Simulation summary

Q: What does DFT-r2SCAN give for CoGeTa4 (space group P4/mcc)?
A: The elastic modulus c11 is 384 GPa, the elastic modulus c12 is 147 GPa, the elastic modulus c13 is 133 GPa, the elastic modulus c33 is 402 GPa, the elastic modulus c44 is 133 GPa and the elastic modulus c66 is 133 GPa.

Task: estimate the DFT-r2SCAN result for Ti3Nb2Mn (space group P21/m).
Answer: average volume per atom 16.9 Å3/atom

Task: estimate the r²SCAN+rVV10 result for MoO6PoZn (space group P21212).
Answer: CB effective mass m_n* within the layers 1.1 m_0, density-of-states mass of conduction electrons 2.7 m_0, conduction band effective density of states N_c at room temperature 1.1e+20 per cm³, E_CB2 − E_CB1 0.00 eV, effective mass of holes 3.2 m_0 and hole effective mass parallel to the layers 3.2 m_0

Q: What does DFT-r2SCAN give for YPdPt4Al2 (space group I4/mmm)?
A: The electric field gradient (EFG) V_zz at aluminum nuclei is -0.56 ×10²¹ V/m², the η_Q(Al) is 0.00, the Al quadrupolar coupling magnitude is 1.99 MHz and the highest NQR transition frequency for Al is 0.597 MHz.

Q: What does r²SCAN+U give for MnBO3 (space group C2/c)?
A: The modulus of rigidity is 75.7 GPa, the Young's modulus E is 196 GPa, the ν is 0.30, the D_calc is 4.13 g cm⁻³, the inverse volume compressibility is 146 GPa and the Ranganathan–Ostoja-Starzewski anisotropy index is 1.0.

Q: What does DFT-r2SCAN give for HfPt9Zn2 (space group P4/mmm)?
A: The ε″ (interband, 0.5 eV) is 50, the ε″ (interband, 0.75 eV) is 40, the ε″ (interband, 1 eV) is 39, the ε″ (interband, 1.25 eV) is 29, the ε″ (interband, 1.5 eV) is 23 and the ε″ (interband, 2 eV) is 29.

Q: What does r²SCAN+U+rVV10 give for Cs2I6V (space group R-3m)?
A: The average volume per atom is 40.6 Å3/atom.

Task: estimate the DFT-HSE06 result for In3AlSb4 (space group P-43m).
Answer: theoretical band gap E_g 0.84 eV

Task: estimate the r²SCAN+rVV10 result for As2RhY6 (space group P-62m).
Answer: maximum ρλ over the transport axes 76.8 ×10⁻¹⁶ Ω m² and degree of transport spin polarisation 38 %

Q: What does DFT-r2SCAN give for Pd2Pt9Sb (space group P4/mmm)?
A: The average volume of palladium atoms by Bader partitioning is 13.7 Å^3, the average volume of platinum atoms by Bader partitioning is 16.2 Å^3 and the average volume of antimony atoms by Bader partitioning is 14.5 Å^3.

Task: estimate the r²SCAN+U shifted to the HSE06 gap result for CuF7FeNa2 (space group Cc).
Answer: index of refraction at 589 nm almost perpendicular to the ab-plane 1.46, n_b(589 nm) 1.48 and n(589 nm) at 7° from the a axis 1.49

Task: estimate the DFT-r2SCAN result for LaPd2Zn3 (space group P6/mmm).
Answer: DOS(E_F) 0.64 per eV per atom

Task: estimate the DFT-r2SCAN result for Hf2S4V (space group C2/m).
Answer: heat of formation -1.61 eV/atom

Q: What does DFT-r2SCAN give for Ag2La2Ni15 (space group R-3m)?
A: The silver 4d occupation number per atom is 9.8 and the occupied Ag 4d band center relative to the Fermi level is -5.45 eV.

Q: What does DFT-r2SCAN give for Au4Cu2La (space group I4/mmm)?
A: The d_NN(Cu–Cu) is 2.62 Å, the d_NN(Au–Au) is 2.80 Å and the minimum La–Au interatomic distance is 2.99 Å.

Task: estimate the r²SCAN+rVV10 result for CuGdSe3Sr (space group Pnma).
Answer: E_above_hull 0.0 meV atom⁻¹, atomisation energy per atom 4.87 eV/atom and D_calc 6.17 g cm⁻³

Task: estimate the DFT-r2SCAN result for Al7CaNi5 (space group Imm2).
Answer: CIE 1976 lightness 76, a* 4, CIELAB b* 3 and chroma C* 5

Q: What does DFT-r2SCAN give for Ag2Ga2Mg (space group C2/m)?
A: The maximum ρλ over the transport axes is 13.5 ×10⁻¹⁶ Ω m².

Q: What does DFT-r2SCAN give for CrH6MgNa2 (space group P4/mmm)?
A: The magnetization M is 0.00 μB/atom.

Q: What does DFT-r2SCAN give for CaIr3Ni2 (space group P6/mmm)?
A: The average volume of calcium atoms by Bader partitioning is 12.4 Å^3, the average volume of nickel atoms by Bader partitioning is 11.8 Å^3 and the average volume of iridium atoms by Bader partitioning is 19.4 Å^3.

Q: What does DFT-r2SCAN give for C2Ca2Ni (space group C2/c)?
A: The DOS(E_F) is 0.48 per eV per atom.

Task: estimate the r²SCAN+rVV10 shifted to the HSE06 gap result for CsBa2PaS5 (space group Immm).
Answer: refractive index extrapolated to infinite wavelength 2.20, high-frequency dielectric constant ε_∞ 4.85, 589 nm refractive index 2.36, long-wavelength Δn 0.093, birefringence at 589 nm 0.104 and lowest photon energy with direct absorption coefficient α_dir ≥ 1 μm⁻¹ 2.77 eV

Q: What does DFT-r2SCAN give for Sc2IrSi (space group P21/m)?
A: The average volume per atom is 17.9 Å3/atom.

Task: estimate the DFT-r2SCAN result for La2Cu2Sn (space group Cmmm).
Answer: CIE 1976 lightness 76, a* 0.00, CIELAB b* -2 and chroma C* 2